First-principles data

| formula | symmetry | method | result |
|---|---|---|---|
| Be2SbN3 | Cmc21 | DFT (r2SCAN) | theoretical density 5.182 g cm⁻³; mean distance to the closest neighbouring atom 1.799 angstrom; lattice parameter a 9.116 angstrom; length of lattice vector b 5.200 angstrom; unit-cell edge length c 4.916 angstrom; mean Sb-site bond distance (CN = 4) 2.001 angstrom |
| Al<sub>3</sub>GaN<sub>4</sub> | Amm2, orthorhombic | hybrid DFT (HSE06) | theoretical density 3.875 g cm⁻³; mean distance to the closest neighbouring atom 1.876 angstrom; lattice parameter a 3.119 angstrom; length of lattice vector b 7.499 angstrom; unit-cell edge length c 7.574 angstrom; average bond length from Ga to its 4 closest atoms 1.937 angstrom |